Computed values

trigonal GeSeO (P3₁, no. 144) / HSE06 hybrid DFT / energy of mixing from GeO2 and GeSe2 in the P3121 structure: 91.10 meV/atom